monoclinic Ga2AgCuV4 in Pm was studied in r²SCAN, where its mean Cu–neighbor distance (14 nearest neighbors) equals 2.834 Å and its mean Ag–neighbor distance (14 nearest neighbors) equals 2.869 Å.